| crystal | symmetry | case | method | remark | result |
|---|---|---|---|---|---|
| hexagonal La2O3 | P-3m1 | Sb on La's site, net spin 1 μB at charge +1 and 0 μB at charge 0 | HISS | one charge is never the lowest (negative U) | mass-weighted displacement ΔQ between the charge states (+1/0) 2.76 amu^½ Å; largest displacement of an atom between the charge states (+1/0) 0.14 Å |
| AlN | - | vacancy–Mg complex (V_{Al}–Mg_{Al}), net spin 2 μB at charge +2 and 1 μB at charge +1, in a metastable form at charge +1 | HISS | the same atoms are lower as another defect; one charge is never the lowest (negative U) | mass-weighted displacement ΔQ between the charge states (+2/+1) 1.14 amu^½ Å; largest displacement of an atom between the charge states (+2/+1) 0.10 Å |
| 4H-SiC | P63mc, #186 | H–Ti complex (H_{i}–Ti_{Si}), on the quasi-cubic site of Si, net spin 1 μB at charge 0 and 0 μB at charge -1, in a metastable form at charge 0 | DD-r2SCAN | one charge is never the lowest (negative U) | mass-weighted displacement ΔQ between the charge states (0/-1) 1.12 amu^½ Å; largest displacement of an atom between the charge states (0/-1) 0.12 Å |
| monoclinic HfO2 | P21/c, #14 | Al–Al complex (Al_{Hf}–Al_{Hf}), net spin 1 μB at charge -1 and 0 μB at charge -2, in a metastable form at charge -2 | HISS | one charge is never the lowest (negative U) | mass-weighted displacement ΔQ between the charge states (-1/-2) 4.50 amu^½ Å; largest displacement of an atom between the charge states (-1/-2) 0.64 Å |
| near-interface P vacancy in a pseudomorphic In0.5Ga0.5As/InP(001) heterostructure | - | 8.2 Å into the InP from interface 1, at a site bonded to 4 In | DFT-HSE06 | one site in one model; one charge is only metastable; this method missed its lab check; includes rebonding | mass-weighted displacement ΔQ between the charge states (+1/-1) 17.5 amu^½ Å |
| quartz (SiO2) | P3221, #154 | Ge–C complex (Ge_{Si}–C_{Si}), net spin 0 μB at charge 0 and 1 μB at charge -1 | HISS | one charge is never the lowest (negative U) | mass-weighted displacement ΔQ between the charge states (0/-1) 5.82 amu^½ Å; largest displacement of an atom between the charge states (0/-1) 0.69 Å |
| bixbyite In2O3 | Ia-3 | C on O's site next to interstitial H, net spin 0 μB at charge +3 and 1 μB at charge +2, in a metastable form at charge +3 | DFT-HSE06 | it has rearranged away from the named sites; one charge is never the lowest (negative U) | mass-weighted displacement ΔQ between the charge states (+3/+2) 4.10 amu^½ Å; largest displacement of an atom between the charge states (+3/+2) 0.39 Å |
| alpha-Al2O3 | R-3c | Au on Al's site, net spin 1 μB at charge -1 and 0 μB at charge -2 | DD-r2SCAN | - | mass-weighted displacement ΔQ between the charge states (-1/-2) 6.20 amu^½ Å; largest displacement of an atom between the charge states (-1/-2) 0.42 Å |
| wurtzite GaN | P63mc | F on N's site next to S on N's site, net spin 0 μB at charge +3 and 1 μB at charge +2, in a metastable form at charge +3 | DD-r2SCAN | one charge is never the lowest (negative U); the pair isn't bound at some charges | mass-weighted displacement ΔQ between the charge states (+3/+2) 4.13 amu^½ Å; largest displacement of an atom between the charge states (+3/+2) 0.65 Å |
| GaAs | - | vacancy–Si complex (V_{As}–Si_{As}), net spin 1 μB at charge +1 and 0 μB at charge 0 | DFT-HSE06 | one charge is never the lowest (negative U) | mass-weighted displacement ΔQ between the charge states (+1/0) 9.37 amu^½ Å; largest displacement of an atom between the charge states (+1/0) 0.83 Å |
| HfZrO4 | Pc | N on O's site, on the O site with 1 Hf + 2 Zr neighbours at a mean 2.11 Å, net spin 0 μB at charge +3 and 1 μB at charge +2, in a metastable form at charge +2 | HISS | it has rearranged away from the named sites | mass-weighted displacement ΔQ between the charge states (+3/+2) 5.28 amu^½ Å; largest displacement of an atom between the charge states (+3/+2) 0.65 Å |
| rutile TiO2 | P42/mnm, #136 | substitutional Cr impurity at the Ti site, net spin 1 μB at charge +1 and 2 μB at charge 0 | HISS | depends on the cell's size | mass-weighted displacement ΔQ between the charge states (+1/0) 2.35 amu^½ Å; largest displacement of an atom between the charge states (+1/0) 0.14 Å |
| sphalerite (ZnS) | - | substitutional Ge impurity at the Zn site, net spin 0 μB at charge +2 and 1 μB at charge +1 | DFT-r2SCAN | - | mass-weighted displacement ΔQ between the charge states (+2/+1) 2.41 amu^½ Å; largest displacement of an atom between the charge states (+2/+1) 0.16 Å |
| beta-Ga2O3 | C2/m | Hf on Ga's site next to a vacancy of O, on the Ga site with 6 O neighbours at a mean 2.00 Å and the O site with 3 Ga neighbours at a mean 1.87 Å, net spin 1 μB at charge +2 and 0 μB at charge +1, in a metastable form at charge +2 | HISS | one charge is never the lowest (negative U); the pair isn't bound at some charges | mass-weighted displacement ΔQ between the charge states (+2/+1) 4.03 amu^½ Å; largest displacement of an atom between the charge states (+2/+1) 0.29 Å |
| Si | - | F–As complex (F_{i}–As_{Si}), net spin 0 μB at charge +2 and 1 μB at charge +1 | HISS | one charge is never the lowest (negative U); the pair isn't bound at some charges | mass-weighted displacement ΔQ between the charge states (+2/+1) 1.80 amu^½ Å; largest displacement of an atom between the charge states (+2/+1) 0.23 Å |
| interstitial H near the interface of h-BN on monolayer MoS2 | - | 3.6 Å into the h-BN from interface 2, bonded to 1 N at charge +1, bonded to 2 B at charge -1 | HSE06+D3(BJ) | one site in one model; one charge is only metastable; includes a wider rearrangement of the stack; not converged with the cell's size; this method missed its lab check; includes rebonding | mass-weighted displacement ΔQ between the charge states (+1/0) 3.8 amu^½ Å |
| monoclinic ZnGaInO4 | P2/m, #10 | vacancy–Si complex (V_{In}–Si_{Ga}), with its cations ordered, on the In site with 6 O neighbours at a mean 2.19 Å, net spin 1 μB at charge +1 and 2 μB at charge 0, in a metastable form at charge +1 and 0 | DD-r2SCAN | the same atoms are lower as another defect; may be a broken-symmetry spin state; one charge is never the lowest (negative U) | mass-weighted displacement ΔQ between the charge states (+1/0) 3.02 amu^½ Å; largest displacement of an atom between the charge states (+1/0) 0.20 Å |
| N_O centre near the interface of Al2O3-capped GaN(0001) | - | 2.7 Å into the amorphous Al2O3 from interface 1, the Ga face, (0001), of GaN against Al2O3, at a site bonded to 3 Al | DFT-HSE06 | one site in one model; the glass itself may hold the carrier; includes a wider rearrangement of the stack; not converged with the cell's size; this method missed its lab check; includes rebonding | mass-weighted displacement ΔQ between the charge states (+1/0) 20.0 amu^½ Å |
| cubic C | Fd-3m, #227 | O–Be complex (O_{C}–Be_{C}), net spin 1 μB at charge +1 and 0 μB at charge 0 | DFT-r2SCAN | - | mass-weighted displacement ΔQ between the charge states (+1/0) 0.40 amu^½ Å; largest displacement of an atom between the charge states (+1/0) 0.08 Å |
| V_O defect in the interface region of Al2SiO5 on GaN(0001) | - | 3.7 Å into the amorphous Al2SiO5 from interface 2, the N face, (000-1), of GaN against Al2SiO5, at a site bonded to 1 Al + 1 Si | DFT-HSE06 | one site in one model; includes a wider rearrangement of the stack; not converged with the cell's size; a lower structure may be missing; this method missed its lab check; includes rebonding | mass-weighted displacement ΔQ between the charge states (+2/0) 18.2 amu^½ Å |
| O_As near the Al2O3/As-terminated In0.5Ga0.5As(001) interface | - | 4.4 Å into the In0.5Ga0.5As from interface 1, the upper As-terminated (001) face of In0.5Ga0.5As against Al2O3, at a site bonded to 2 Ga + 2 In | DFT-HSE06 | one site in one model; includes a wider rearrangement of the stack; this method missed its lab check; includes rebonding | mass-weighted displacement ΔQ between the charge states (+1/-1) 16.6 amu^½ Å |
| oxygen interstitial close to the amorphous HfO2/amorphous In2O3 interface | - | 6.8 Å into the amorphous In2O3 from interface 1, bonded to 1 In + 2 O at charge +2, bonded to 4 In at charge -2 | DFT-HSE06 | one site in one model; a metastable level; the glass itself may hold the carrier; the defect moves or rebonds away from this site; its depth differs with its charge; this method missed its lab check; includes rebonding | mass-weighted displacement ΔQ between the charge states (+2/+1) 23.3 amu^½ Å |
| an O vacancy near the interface of amorphous Al2O3 on β-Ga2O3(-201) | - | 3.4 Å into the amorphous Al2O3 from interface 1, at a site bonded to 3 Al | DFT-HSE06 | one site in one model; a lower structure may be missing; this method missed its lab check; includes rebonding | mass-weighted displacement ΔQ between the charge states (+2/0) 10.0 amu^½ Å |
| rhombohedral AlLaO3 | R-3c, #167 | substitutional Sr impurity at the La site, net spin 1 μB at charge 0 and 0 μB at charge -1 | DFT-HSE06 | - | mass-weighted displacement ΔQ between the charge states (0/-1) 2.43 amu^½ Å; largest displacement of an atom between the charge states (0/-1) 0.12 Å |